Calculated properties

| compound | functional | remark | theoretical E$_{Tauc}$ [eV] | refractive index at a wavelength of 633 nm |
|---|---|---|---|---|
| Al$_{30.2}$B$_{13.6}$O$_{37.1}$N$_{19.1}$ glass | r2SCAN with HSE06's shift | a learned potential made the glass | 5.32 | 1.768 |